Simulation summary

DFT-r2SCAN predicts that Vac_Pd⁰ (site 2 of 7) in BiPd14Pt (Amm2, No. 38) (simulation box of 32 atoms) has a DOS within ~0.4 eV of EF of 1.393 states/eV per atom.

DFT-PBEsol predicts that Au_In in In2Pt (Fm-3m, No. 225) (1 out of 16) has a DOS within ~0.4 eV of EF of 0.389 states/eV per atom.

DFT-r2SCAN predicts that Mn2PdPtTe8 (C2/m, No. 12) has a DOS within ~0.4 eV of EF of 0.430 states/eV per atom, a spin polarization ratio near the Fermi energy of 8.92 % and a max. atomic spin moment ms of 3.363 μ_B.

DFT-PBEsol predicts that Au5Pd5Sc2 (C2/m, No. 12) has a DOS within ~0.4 eV of EF of 0.320 states/eV per atom.

MS-B86bl gives Co2Ga2Y (Cmme, No. 67) a DOS within ~0.4 eV of EF of 0.672 states/eV per atom.

r2SCAN+SOC gives Ta_Ti in Al7Ti (P2/m, No. 10) (1 out of 4) a DOS within ~0.4 eV of EF of 0.437 states/eV per atom.

DFT-PBEsol gives Zn_Cu in dicalcium cuprate (Immm, No. 71) (1 out of 5) a DOS within ~0.4 eV of EF of 0.133 states/eV per atom.

DFT-HSE06 predicts that AgBa2Ga4Ge3 (C222, No. 21) has a DOS within ~0.4 eV of EF of 0.285 states/eV per atom.

vdW-DF predicts that a neutral Ge vacancy (site 4 of 5) in Ge5Si5C2 (P1) (24-atom cell) has a DOS within ~0.4 eV of EF of 0.200 states/eV per atom.

DFT-r2SCAN gives a neutral Ti vacancy (next to 3 C and 3 N) in Ti4NbCN4 (R-3m) (40-atom cell) a DOS within ~0.4 eV of EF of 0.330 states/eV per atom.

DFT-r2SCAN gives Sc_Yb (20-fold site) in Al2CuYb (C2/m, No. 12) (1 out of 9) (remark: doubtful: two programs disagree under PBEsol) a DOS within ~0.4 eV of EF of 2.254 states/eV per atom.

DFT-HSE06 predicts that a neutral Sn vacancy in La3IrNi2Sn3 (P31m) (27-atom cell) has a DOS within ~0.4 eV of EF of 0.385 states/eV per atom.

SCAN gives Al5Pt (I4/mcm, No. 140) a DOS within ~0.4 eV of EF of 0.226 states/eV per atom.

N12 predicts that Mg_Ti in Au2Ti (I4/mmm, No. 139) (x_Mg = 20%) has a DOS within ~0.4 eV of EF of 0.609 states/eV per atom, a net spin magnetisation per cell of 0.000 μ_B and a max. atomic spin moment ms of 0.000 μ_B.

DFT-HSE06 predicts that C2NOZr4 (R-3m, No. 166) has a DOS within ~0.4 eV of EF of 0.243 states/eV per atom.

DFT-r2SCAN predicts that Sc_i⁰ in Ag8Sc (I4/mmm, No. 139) (simulation box of 27 atoms) has a DOS within ~0.4 eV of EF of 0.484 states/eV per atom.